First-principles data

Compound & Space group & Method & Remark & Result \\
\hline
MoAl & #65 & PET-MAD-S 1.6 (machine-learned potential) & doubtful: it relaxed to a cell whose proportions differ from the given one's by over 8% & volume per atom 15.1 Å³ per atom \\
B2NP & #187 & DFT-LDA & - & Voigt–Reuss–Hill shear modulus 49.82 GPa; modulus of elasticity (Hill average) 127.2 GPa; C11 479.5 GPa; C12 223.2 GPa; C13 1.20 GPa; C33 31.93 GPa \\